Task: estimate the TM result for CrSb<sub>2</sub>O<sub>6</sub> (P4<sub>2</sub>/mnm).
Answer: density of electronic states g(E) within roughly 0.4 eV on either side of the Fermi level 0.217 states/eV per atom, spin polarisation near the Fermi level -16.09 % and largest single-site spin moment (m<sub>max</sub>) 2.724 μ_B

Task: estimate the PBEsol result for Fe<sub>5</sub>Ni<sub>6</sub>Al (Immm).
Answer: E<sub>form</sub> -0.1 eV atom⁻¹